compound  case  functional  remark  log k (base 10, k in s⁻¹) for the surface reaction from the adsorbed state at 250 °C
amorphous Al2O3 with 7.2 OH per nm²  reaction [C6H5N]H* + InCp → [C6H5N]In* + CpH (InCp = (cyclopentadienyl)indium) at a full inhibitor layer of aniline (bound by aniline + OH* → C6H6N* + H2O; 4.5 per nm²), 1.11 nm² cell, gas at 10 Pa  transition-state theory on HSE06-D3(BJ)//r2SCAN+rVV10  not checked against measurements; from a constrained structure, not a true saddle; one patch of a glass that a learned potential made; the slab has a lower form; with estimated vibrations  -23.0
a-SiO2 (4.1 OH/nm²)  reaction CoCp(CO)2 → Co(C5H5)(CO)* + CO (CoCp(CO)2 = dicarbonyl(cyclopentadienyl)cobalt) at a full inhibitor layer of acetic acid (bound by AcOH + OH* → C2H3O2* + H2O; 3.4 per nm²), A = 1.45 nm², P = 10 Pa  transition-state theory on ωB97M-V//r2SCAN+rVV10  not checked against measurements; from a constrained structure, not a true saddle; one patch of a glass that a learned potential made; the slab has a lower form; with estimated vibrations  -5.2
bare Mo(110)  reaction AlCl3 → AlCl* + Cl* + Cl* at a full inhibitor layer of (dimethylamino)trimethylsilane (bound by SiMe3(NMe2) → SiC5H14N* + ½ H2; 2.0 per nm²), 1.54 nm² cell, gas at 10 Pa  transition-state theory on optB88-vdW//r2SCAN+rVV10  not checked against measurements; a higher saddle may lie on the way; the inhibitors move aside, over an unknown barrier; with estimated vibrations  12.2
buckled-dimer p(2×2) phase of the clean (100) face of germanium  reaction Si2H6 → SiH3* + SiH3*, A = 1.28 nm², P = 10 Pa  transition-state theory on HSE06-D3(BJ)//r2SCAN+rVV10  r2SCAN+rVV10 missed its lab check on sticking probabilities; a higher saddle may lie on the way; a lower path may exist; an unconfirmed saddle; with estimated vibrations  3.0
Si0.5Ge0.5(100)-(2×1) with the dangling bond of each dimer atom saturated by one H  reaction Si-H* + SiCl4 → Si-Cl* + SiHCl3, A = 1.22 nm², P = 10 Pa  transition-state theory on HSE06-D3(BJ)//r2SCAN+rVV10  r2SCAN+rVV10 missed its lab check on sticking probabilities; one random arrangement of the alloy; with estimated vibrations  -2.5
pristine (100) surface of TiN  reaction Ru(cymene)(chd) → Ru(chd)* + cymene* (Ru(cymene)(chd) = (1,3-cyclohexadiene)(p-cymene)ruthenium) at a full inhibitor layer of acetic acid (bound by AcOH → C2H3O2* + ½ H2; 5.6 per nm²), A = 1.78 nm², P = 10 Pa  transition-state theory on optB88-vdW//r2SCAN+rVV10  not checked against measurements; a surface atom is drawn up, over an unknown barrier; from a constrained structure, not a true saddle; its electronic state is in doubt; the inhibitors move aside, over an unknown barrier; with estimated vibrations  -46.0
amorphous MoO3 surface bearing 4.1 OH groups per square nanometer, a model of the native oxide on Mo metal  reaction O-[C4H12NSi]* + HfCl4 → O-HfCl3* + [C4H12NSi]Cl at a full inhibitor layer of bis(dimethylamino)dimethylsilane (bound by SiMe2(NMe2)2 + H* → SiC4H12N* + C2H7N; 2.0 per nm²), A = 1.46 nm², P = 10 Pa  transition-state theory on HSE06-D3(BJ)//r2SCAN+rVV10  not checked against measurements; an unconfirmed saddle; one patch of a glass that a learned potential made; with estimated vibrations  1.8
a-InGaZnO4 (6.9 OH/nm²)  reaction O-H* + Ru(dmbd)(CO)3 → O-Ru(CO)3(dmbd·H)* (Ru(dmbd)(CO)3 = tricarbonyl(2,3-dimethylbutadiene)ruthenium), A = 1.16 nm², P = 10 Pa  transition-state theory on HSE06-D3(BJ)//r2SCAN+rVV10  r2SCAN+rVV10 missed its lab check on sticking probabilities; a lower path may exist; one patch of a glass that a learned potential made; the slab has a lower form; with estimated vibrations  -5.0